Computed values

- B–O scission by H3PO4(aq) + H3O⁺(aq) in borosilicate glass modeled as the BF2–OSi(OH)3 cluster, 3 further explicit waters, etchant at 1 mol/L, its parts already together, associative path: ωB97M-V/SMD//B3LYP-D4 (remark: this method missed its lab check) ΔE‡_elec(gas) contribution to ΔG‡ (25 °C) 22.5 kJ/mol, ΔΔG‡_solv (continuum model, 25 °C) 45.7 kJ/mol, zero-point component ΔE_ZPE of the Gibbs activation energy at 25 °C -11.7 kJ/mol, thermal enthalpy contribution to the Gibbs free energy of activation at 25 °C 3.6 kJ/mol, contribution of the entropy of activation to ΔG‡ at 25 °C (−TΔS‡) -8.6 kJ/mol
- combined attack of H3PO4(aq) and H3O⁺(aq) that cleaves the Si–N bond in silicon nitride modeled as the cluster Si(NHSiH3)(OH)2-NHSiH3, 3 further explicit waters, etchant at 1 mol/L, its parts already together, associative path: ωB97M-V/SMD//B3LYP-D4 (remark: this method missed its lab check; ωB97M-V's Si-N barriers are far below those from measured etch rates) ΔE‡_elec(gas) contribution to ΔG‡ (25 °C) 31.5 kJ/mol, ΔΔG‡_solv (continuum model, 25 °C) 7.6 kJ/mol, zero-point component ΔE_ZPE of the Gibbs activation energy at 25 °C -12.5 kJ/mol, thermal enthalpy contribution to the Gibbs free energy of activation at 25 °C -0.9 kJ/mol, contribution of the entropy of activation to ΔG‡ at 25 °C (−TΔS‡) 0.8 kJ/mol
- the aqueous cleavage of the Ge-Ge bond of Ge(GeH3)(OH)2-GeH3 (a cluster model of germanium) by HF2⁻, 1 further explicit water, etchant at 1 mol/L, associative path: ωB97M-V/SMD//B3LYP-D4 (remark: this method missed its lab check; with so few waters the barrier may be far off; ωB97M-V's barriers for Ge and SiGe are far above those from measured etch rates) ΔE‡_elec(gas) contribution to ΔG‡ (25 °C) -21.9 kJ/mol, ΔΔG‡_solv (continuum model, 25 °C) 100.2 kJ/mol, zero-point component ΔE_ZPE of the Gibbs activation energy at 25 °C -12.4 kJ/mol, thermal enthalpy contribution to the Gibbs free energy of activation at 25 °C 1.4 kJ/mol, contribution of the entropy of activation to ΔG‡ at 25 °C (−TΔS‡) 45.5 kJ/mol
- hydrolytic cleavage of the gallium–oxygen bond of the Ga2O3 model compound GaCl2(H2O)-OGa(OH)2(H2O) by H3O⁺ in aqueous acid, 3 further explicit waters, etchant at 1 mol/L, hydrolysis: ωB97M-V/SMD//B3LYP-D4 (remark: this method missed its lab check; the metal has fewer neighbors than in many solids, so may react far more easily than its film; the metal may hold too few waters; ωB97M-V's barriers on metals are below measured ones; forms with a further bridge, which can be much lower, were left out) ΔE‡_elec(gas) contribution to ΔG‡ (25 °C) 137.2 kJ/mol, ΔΔG‡_solv (continuum model, 25 °C) -107.8 kJ/mol, zero-point component ΔE_ZPE of the Gibbs activation energy at 25 °C -3.7 kJ/mol, thermal enthalpy contribution to the Gibbs free energy of activation at 25 °C -2.7 kJ/mol, contribution of the entropy of activation to ΔG‡ at 25 °C (−TΔS‡) 4.3 kJ/mol
- aqueous cleavage of the Ge-Si bond of Ge(OH)-Si at a corner of a ten-atom cage cut from silicon and capped with H, as on a (111) face, with Si elsewhere (a cluster model of SiGe) by water, 3 further explicit waters, in pure water, direct path with no adduct: ωB97M-V/SMD//B3LYP-D4 (remark: this method missed its lab check; ωB97M-V's barriers for Ge and SiGe are far above those from measured etch rates) ΔE‡_elec(gas) contribution to ΔG‡ (25 °C) 155.4 kJ/mol, ΔΔG‡_solv (continuum model, 25 °C) -41.3 kJ/mol, zero-point component ΔE_ZPE of the Gibbs activation energy at 25 °C -8.5 kJ/mol, thermal enthalpy contribution to the Gibbs free energy of activation at 25 °C 0.4 kJ/mol, contribution of the entropy of activation to ΔG‡ at 25 °C (−TΔS‡) 44.4 kJ/mol
- the aqueous oxidation of the Si-Si bond of SiF3-SiH2CH3 (a cluster model of carbon-doped silicon) by H2O2, 3 further explicit waters, etchant at 1 mol/L, multistep oxidation: ωB97M-V/SMD//B3LYP-D4 (remark: this method missed its lab check) ΔE‡_elec(gas) contribution to ΔG‡ (25 °C) -10.2 kJ/mol, ΔΔG‡_solv (continuum model, 25 °C) 20.4 kJ/mol, zero-point component ΔE_ZPE of the Gibbs activation energy at 25 °C 3.6 kJ/mol, thermal enthalpy contribution to the Gibbs free energy of activation at 25 °C -3.1 kJ/mol, contribution of the entropy of activation to ΔG‡ at 25 °C (−TΔS‡) 60.4 kJ/mol
- neutral aqueous hydrolysis of AlCl2(H2O)–OAl(OH)2(H2O) (a cluster mimicking Al2O3) at the Al–O bond, 3 further explicit waters, in pure water, hydrolysis: ωB97M-V/SMD//B3LYP-D4 (remark: this method missed its lab check; the metal has fewer neighbors than in many solids, so may react far more easily than its film; the metal may hold too few waters; ωB97M-V's barriers on metals are below measured ones; forms with a further bridge, which can be much lower, were left out) ΔE‡_elec(gas) contribution to ΔG‡ (25 °C) 80.2 kJ/mol, ΔΔG‡_solv (continuum model, 25 °C) -32.3 kJ/mol, zero-point component ΔE_ZPE of the Gibbs activation energy at 25 °C -1.4 kJ/mol, thermal enthalpy contribution to the Gibbs free energy of activation at 25 °C -0.5 kJ/mol, contribution of the entropy of activation to ΔG‡ at 25 °C (−TΔS‡) 1.6 kJ/mol
- Si-N cleavage reaction in silicon nitride wet etching by aqueous OH⁻ (model cluster SiF3-N(SiH3)2), 2 further explicit waters, etchant at 1 mol/L, associative path: ωB97M-V/SMD//B3LYP-D4 (remark: this method missed its lab check; ωB97M-V's Si-N barriers are far below those from measured etch rates) ΔE‡_elec(gas) contribution to ΔG‡ (25 °C) 83.7 kJ/mol, ΔΔG‡_solv (continuum model, 25 °C) 12.2 kJ/mol, zero-point component ΔE_ZPE of the Gibbs activation energy at 25 °C -13.2 kJ/mol, thermal enthalpy contribution to the Gibbs free energy of activation at 25 °C -1.8 kJ/mol, contribution of the entropy of activation to ΔG‡ at 25 °C (−TΔS‡) 2.2 kJ/mol
- aqueous cleavage of the Ga-O bond of Ga(OH)2(H2O)-OZn(OH)(H2O)2 (a cluster model of an oxide of In, Ga, Zn or Sn, such as IGZO or ITO) by oxalic acid, 3 further explicit waters, etchant at 1 mol/L, a path on which the metal first binds the new group: ωB97M-V/SMD//B3LYP-D4 (remark: this method missed its lab check; the metal has fewer neighbors than in many solids, so may react far more easily than its film; the metal may hold too few waters; ωB97M-V's barriers on metals are below measured ones; forms with a further bridge, which can be much lower, were left out) ΔE‡_elec(gas) contribution to ΔG‡ (25 °C) 124.8 kJ/mol, ΔΔG‡_solv (continuum model, 25 °C) -54.2 kJ/mol, zero-point component ΔE_ZPE of the Gibbs activation energy at 25 °C -12.8 kJ/mol, thermal enthalpy contribution to the Gibbs free energy of activation at 25 °C 3.2 kJ/mol, contribution of the entropy of activation to ΔG‡ at 25 °C (−TΔS‡) -7.2 kJ/mol
- Ge-Ge bond cleavage in GeH2(GeH3)-GeH3 (a cluster model of germanium) by OH⁻ in aqueous solution, 2 further explicit waters, etchant at 1 mol/L, direct path with no adduct: ωB97M-V/SMD//B3LYP-D4 (remark: this method missed its lab check; ωB97M-V's barriers for Ge and SiGe are far above those from measured etch rates) ΔE‡_elec(gas) contribution to ΔG‡ (25 °C) -29.3 kJ/mol, ΔΔG‡_solv (continuum model, 25 °C) 93.1 kJ/mol, zero-point component ΔE_ZPE of the Gibbs activation energy at 25 °C -8.7 kJ/mol, thermal enthalpy contribution to the Gibbs free energy of activation at 25 °C 3.1 kJ/mol, contribution of the entropy of activation to ΔG‡ at 25 °C (−TΔS‡) 38.7 kJ/mol
- wet-etch step in which aqueous HF cleaves the Si-H bond on silicon (modeled as the cluster SiH(SiH3)F-H), 3 further explicit waters, etchant at 1 mol/L, associative path: ωB97M-V/SMD//B3LYP-D4 (remark: this method missed its lab check) ΔE‡_elec(gas) contribution to ΔG‡ (25 °C) 36.7 kJ/mol, ΔΔG‡_solv (continuum model, 25 °C) -16.3 kJ/mol, zero-point component ΔE_ZPE of the Gibbs activation energy at 25 °C -6.0 kJ/mol, thermal enthalpy contribution to the Gibbs free energy of activation at 25 °C 2.5 kJ/mol, contribution of the entropy of activation to ΔG‡ at 25 °C (−TΔS‡) 41.4 kJ/mol
- hydrolytic cleavage of the gallium–oxygen bond of the Ga2O3 model compound Ga(OH)2(H2O)-OGa(OH)2(H2O) by H3O⁺ in aqueous acid, 3 further explicit waters, etchant at 1 mol/L, hydrolysis: ωB97M-V/SMD//B3LYP-D4 (remark: this method missed its lab check; the metal has fewer neighbors than in many solids, so may react far more easily than its film; the metal may hold too few waters; ωB97M-V's barriers on metals are below measured ones; forms with a further bridge, which can be much lower, were left out) ΔE‡_elec(gas) contribution to ΔG‡ (25 °C) 77.0 kJ/mol, ΔΔG‡_solv (continuum model, 25 °C) -34.5 kJ/mol, zero-point component ΔE_ZPE of the Gibbs activation energy at 25 °C -4.7 kJ/mol, thermal enthalpy contribution to the Gibbs free energy of activation at 25 °C -4.1 kJ/mol, contribution of the entropy of activation to ΔG‡ at 25 °C (−TΔS‡) 8.1 kJ/mol
- OH⁻-mediated Ge–Si bond breaking with N(CH3)4⁺ participation in the SiGe model compound GeH(SiH3)2-SiH3 in water, 3 further explicit waters, etchant at 1 mol/L, its parts already together, direct path with no adduct: ωB97M-V/SMD//B3LYP-D4 (remark: this method missed its lab check; ωB97M-V's barriers for Ge and SiGe are far above those from measured etch rates) ΔE‡_elec(gas) contribution to ΔG‡ (25 °C) 35.1 kJ/mol, ΔΔG‡_solv (continuum model, 25 °C) 34.3 kJ/mol, zero-point component ΔE_ZPE of the Gibbs activation energy at 25 °C -5.1 kJ/mol, thermal enthalpy contribution to the Gibbs free energy of activation at 25 °C 0.3 kJ/mol, contribution of the entropy of activation to ΔG‡ at 25 °C (−TΔS‡) 54.7 kJ/mol
- the aqueous cleavage of the Si-Si bond of SiH3-SiH3 (a cluster model of silicon) by OH⁻, 4 further explicit waters, etchant at 1 mol/L, associative path: ωB97M-V/SMD//B3LYP-D4 (remark: this method missed its lab check) ΔE‡_elec(gas) contribution to ΔG‡ (25 °C) -45.4 kJ/mol, ΔΔG‡_solv (continuum model, 25 °C) 34.1 kJ/mol, zero-point component ΔE_ZPE of the Gibbs activation energy at 25 °C 9.4 kJ/mol, thermal enthalpy contribution to the Gibbs free energy of activation at 25 °C -0.5 kJ/mol, contribution of the entropy of activation to ΔG‡ at 25 °C (−TΔS‡) 46.0 kJ/mol
- cleavage of the Zr–O bond by aqueous OH⁻ in the Zr(OH)3-OZr(OH)3 cluster model of ZrO2, no further explicit waters, etchant at 1 mol/L, hydrolysis: ωB97M-V/SMD//B3LYP-D4 (remark: this method missed its lab check; the metal has fewer neighbors than in many solids, so may react far more easily than its film; the metal may hold too few waters; with so few waters the barrier may be far off; ωB97M-V's barriers on metals are below measured ones; forms with a further bridge, which can be much lower, were left out) ΔE‡_elec(gas) contribution to ΔG‡ (25 °C) 87.4 kJ/mol, ΔΔG‡_solv (continuum model, 25 °C) -16.4 kJ/mol, zero-point component ΔE_ZPE of the Gibbs activation energy at 25 °C 5.4 kJ/mol, thermal enthalpy contribution to the Gibbs free energy of activation at 25 °C -6.0 kJ/mol, contribution of the entropy of activation to ΔG‡ at 25 °C (−TΔS‡) 12.2 kJ/mol
- the aqueous cleavage of the Si-Ge bond of SiH2(OH)-Ge(SiH3)3 (a cluster model of SiGe) by F⁻, 3 further explicit waters, etchant at 1 mol/L, associative path: ωB97M-V/SMD//B3LYP-D4 (remark: this method missed its lab check; ωB97M-V's barriers for Ge and SiGe are far above those from measured etch rates) ΔE‡_elec(gas) contribution to ΔG‡ (25 °C) -127.1 kJ/mol, ΔΔG‡_solv (continuum model, 25 °C) 86.0 kJ/mol, zero-point component ΔE_ZPE of the Gibbs activation energy at 25 °C 13.4 kJ/mol, thermal enthalpy contribution to the Gibbs free energy of activation at 25 °C -3.6 kJ/mol, contribution of the entropy of activation to ΔG‡ at 25 °C (−TΔS‡) 64.2 kJ/mol
- the aqueous cleavage of the Si-N bond of Si(NH2)3-N(SiH3)2 (a cluster model of silicon nitride) by water (helped by H2SO4), 3 further explicit waters, etchant at 1 mol/L, its parts already together, associative path: ωB97M-V/SMD//B3LYP-D4 (remark: this method missed its lab check; probably overstates the barrier, as another protonated group would leave first; a lower path may exist; ωB97M-V's Si-N barriers are far below those from measured etch rates) ΔE‡_elec(gas) contribution to ΔG‡ (25 °C) 129.4 kJ/mol, ΔΔG‡_solv (continuum model, 25 °C) -27.9 kJ/mol, zero-point component ΔE_ZPE of the Gibbs activation energy at 25 °C -15.6 kJ/mol, thermal enthalpy contribution to the Gibbs free energy of activation at 25 °C 0.5 kJ/mol, contribution of the entropy of activation to ΔG‡ at 25 °C (−TΔS‡) -3.2 kJ/mol
- the aqueous cleavage of the Si-H bond of Si(GeH3)3-H (a cluster model of SiGe) by HF2⁻ with NH4⁺, 3 further explicit waters, etchant at 1 mol/L, its parts already together, associative path: ωB97M-V/SMD//B3LYP-D4 (remark: this method missed its lab check) ΔE‡_elec(gas) contribution to ΔG‡ (25 °C) 47.7 kJ/mol, ΔΔG‡_solv (continuum model, 25 °C) -7.9 kJ/mol, zero-point component ΔE_ZPE of the Gibbs activation energy at 25 °C -2.3 kJ/mol, thermal enthalpy contribution to the Gibbs free energy of activation at 25 °C 2.5 kJ/mol, contribution of the entropy of activation to ΔG‡ at 25 °C (−TΔS‡) 48.7 kJ/mol
- Si–N bond cleavage in the silicon nitride cluster model Si(NHSiH3)2(NH2)-NH2 by F⁻ with NH4⁺ in aqueous solution, 3 further explicit waters, etchant at 1 mol/L, its parts already together, associative path: ωB97M-V/SMD//B3LYP-D4 (remark: this method missed its lab check; ωB97M-V's Si-N barriers are far below those from measured etch rates) ΔE‡_elec(gas) contribution to ΔG‡ (25 °C) -36.3 kJ/mol, ΔΔG‡_solv (continuum model, 25 °C) 14.8 kJ/mol, zero-point component ΔE_ZPE of the Gibbs activation energy at 25 °C 10.3 kJ/mol, thermal enthalpy contribution to the Gibbs free energy of activation at 25 °C 0.5 kJ/mol, contribution of the entropy of activation to ΔG‡ at 25 °C (−TΔS‡) 52.9 kJ/mol
- the aqueous cleavage of the Ga-O bond of Ga(OH)F(H2O)-OGa(OH)2(H2O) (a cluster model of Ga2O3) by H3PO4, 3 further explicit waters, etchant at 1 mol/L, a path on which the metal first binds the new group: ωB97M-V/SMD//B3LYP-D4 (remark: this method missed its lab check; the metal has fewer neighbors than in many solids, so may react far more easily than its film; the metal may hold too few waters; ωB97M-V's barriers on metals are below measured ones; forms with a further bridge, which can be much lower, were left out) ΔE‡_elec(gas) contribution to ΔG‡ (25 °C) 79.8 kJ/mol, ΔΔG‡_solv (continuum model, 25 °C) -15.8 kJ/mol, thermal enthalpy contribution to the Gibbs free energy of activation at 25 °C -1.4 kJ/mol, contribution of the entropy of activation to ΔG‡ at 25 °C (−TΔS‡) 1.7 kJ/mol
- oxidation of the Si–Si bond in the silicon cluster model SiHF2-SiH3 by ClO⁻ in aqueous solution, 3 further explicit waters, etchant at 1 mol/L, multistep oxidation: ωB97M-V/SMD//B3LYP-D4 (remark: this method missed its lab check; another path, with a much lower barrier, may be taken instead; a deeper minimum may come first, from which it would be higher; rough, as its top isn't a saddle; only the oxidant's O transfer was searched, and its Cl transfer may be much faster) ΔE‡_elec(gas) contribution to ΔG‡ (25 °C) -71.6 kJ/mol, ΔΔG‡_solv (continuum model, 25 °C) 37.8 kJ/mol, zero-point component ΔE_ZPE of the Gibbs activation energy at 25 °C 10.0 kJ/mol, thermal enthalpy contribution to the Gibbs free energy of activation at 25 °C -2.6 kJ/mol, contribution of the entropy of activation to ΔG‡ at 25 °C (−TΔS‡) 59.2 kJ/mol
- OH⁻ + N(CH3)4⁺ cleavage of the Si-O bond, borosilicate glass cluster model Si(OH)3-OB(OH)2, in water, 3 further explicit waters, etchant at 1 mol/L, its parts already together, associative path: ωB97M-V/SMD//B3LYP-D4 (remark: this method missed its lab check) ΔE‡_elec(gas) contribution to ΔG‡ (25 °C) 7.8 kJ/mol, ΔΔG‡_solv (continuum model, 25 °C) 48.6 kJ/mol, zero-point component ΔE_ZPE of the Gibbs activation energy at 25 °C -7.5 kJ/mol, thermal enthalpy contribution to the Gibbs free energy of activation at 25 °C -4.0 kJ/mol, contribution of the entropy of activation to ΔG‡ at 25 °C (−TΔS‡) 10.7 kJ/mol
- the aqueous cleavage of the Si-Si bond of Si(OH)3-Si(SiH3)3 (a cluster model of silicon) by water, 3 further explicit waters, in pure water, associative path: ωB97M-V/SMD//B3LYP-D4 (remark: this method missed its lab check) ΔE‡_elec(gas) contribution to ΔG‡ (25 °C) 46.4 kJ/mol, ΔΔG‡_solv (continuum model, 25 °C) -22.6 kJ/mol, zero-point component ΔE_ZPE of the Gibbs activation energy at 25 °C 1.0 kJ/mol, thermal enthalpy contribution to the Gibbs free energy of activation at 25 °C -1.0 kJ/mol, contribution of the entropy of activation to ΔG‡ at 25 °C (−TΔS‡) 43.6 kJ/mol
- aqueous cleavage of the Si-O bond of Si(OH)3-OAs(OH)2 (a cluster model of arsenic-doped oxide) by water (helped by NH3), 3 further explicit waters, etchant at 1 mol/L, associative path: ωB97M-V/SMD//B3LYP-D4 (remark: this method missed its lab check) ΔE‡_elec(gas) contribution to ΔG‡ (25 °C) -67.7 kJ/mol, ΔΔG‡_solv (continuum model, 25 °C) 48.6 kJ/mol, zero-point component ΔE_ZPE of the Gibbs activation energy at 25 °C 15.4 kJ/mol, thermal enthalpy contribution to the Gibbs free energy of activation at 25 °C -9.2 kJ/mol, contribution of the entropy of activation to ΔG‡ at 25 °C (−TΔS‡) 76.0 kJ/mol